DFT results

* gas-phase reaction SeH(NiPr2) → Se + HNiPr2: r²SCAN-D4//PBE0-D3(BJ) (remark: not checked against measurements; the products need a change of spin) activation enthalpy at 298 K (one step) 120.7 kJ/mol
* zinc-blende SiGe (space group F-43m), interstitial P, an ordered alloy, in the lowest form on its migration path: r2SCAN meta-GGA (remark: a rival form or path lies close; not checked against measurements) lowest principal value of the elastic dipole (positive if it expands the crystal) (charge +1, Fermi level at the valence band top) 6.7 eV, middle principal value of the elastic dipole (positive if it expands the crystal) (charge +1, Fermi level at the valence band top) 10.4 eV, highest principal value of the elastic dipole (positive if it expands the crystal) (charge +1, Fermi level at the valence band top) 19.3 eV
* I_Sc defect 2.6 Å beneath the Al/Sc-terminated (111) surface of Al3Sc, off-site relaxation of I: rev-vdW-DF2 (remark: this method missed its lab check on pure metals; metastable, as a structure with a displaced host atom lies lower) substitution energy (I taken from gaseous HI minus ½ H2, Sc returned to solid Sc) 2.97 eV, segregation energy (from the like site 4.9 Å deep, negative if this site is favored) -2.04 eV
* TaC (tantalum carbide) (space group Fm-3m), N_i, N2 partial pressure of 1 bar, provided no compound precipitates: RPBE on rescaled r²SCAN geometries (remark: not checked against measurements) log10 of the solubility in N atoms per host atom (100 °C) -62.4, log10 of the solubility in N atoms per host atom (400 °C) -36.5, log10 of the solubility in N atoms per host atom (800 °C) -24.4